Calculated properties

MoNbN2 (space group P-3m1), under biaxial strain of +2% in the (11-20) plane by WC -> DOS near EF (about ±0.2 eV) 0.420 states/eV per atom
Al5Zn4Au (space group Cm) by rev-vdW-DF2 -> DOS near EF (about ±0.2 eV) 0.334 states/eV per atom